Computed values

Crystal & Space group & Functional & Mean Fermi speed [10⁵ m/s] \\
\hline
Ni3In & I4/mmm, tetragonal & BEEF-vdW & 1.943 \\